First-principles data

[rVV10] HgPH3 (P21/m, #11), 2D sheet, 3 layers: EA = 3.37 eV
[r²SCAN+rVV10+SOC] Sr2Pd4CuSi3 (P-4m2): N(E) within ~0.4 eV of EF = 0.485 states/eV per atom
[r²SCAN+SOC] RuSn2 (I4/mcm, #140), (1 0 0) face, 9.5 Å film: E_surf = 1.14 J/m2
[DFT-r2SCAN] Cs2IrCl4Br2 (I4/mmm, #139): magnetic moment = 0.11 μB per atom
[DFT-r2SCAN] Chevrel-phase YMo6S8 (R-3, #148), Y_Mo (q = 0) center, 30-atom cell, from the pure elements: ΔEf = -0.43 eV
[SOGGA] InPd2SnBi (C2/m, #12): volume per atom = 21.8 A^3/atom
[SevenNet-0 (machine-learned potential)] Ta4Co5 (I4/mmm, #139), (1 0 0) face, 8.0 Å film: E_surf = 2.90 J/m2
[DFT-PBEsol] Cd2SPo (I-42d, #122), (1 1 0) face, 8.9 Å film: E_surf = 0.28 J/m2
[HISS] TiAl3 (I4/mmm, #139), Mg_Ti center (site 1 of 2), 12.5% Mg: N(E) within ~0.4 eV of EF = 0.271 states/eV per atom
[rVV10] In4Ga4SSe7 (Cm, #8), Sn_Ga center (site 1 of 4), 1 in 8: ΔE_sub = 1.08 eV
[DFT-r2SCAN] Y5InAl2 (Fmmm, #69), V_In (q = 0) center, 32-atom cell: N(E) within ~0.4 eV of EF = 0.971 states/eV per atom
[DFT-PBEsol] Zr4MoIn3 (P4/mmm), neutral Zr-on-Mo antisite, 32-atom cell: N(E) within ~0.4 eV of EF = 0.699 states/eV per atom
[DFT-r2SCAN] Pb2CdO2I2 (C2/m, #12), 2D sheet, 1 layer: EA = 2.87 eV
[DFT (LDA)] ZnHg2S3 (P1, #1) (remark: doubtful): orientationally averaged effective hole mass (harmonic average) = 0.618 m_0
[PET-OMat-S (machine-learned potential)] SrLa2HfO6 (R3), neutral La vacancy (site 1 of 2), 40-atom cell, from the pure elements: ΔEf = 11.46 eV
[DFT-r2SCAN] Cd8SSe7 (P3m1), neutral Cd vacancy (site 8 of 8), 48-atom cell: average outward movement of the atoms coordinating the defect site = -0.022 angstrom, maximum host-atom displacement Δr_max = 0.261 angstrom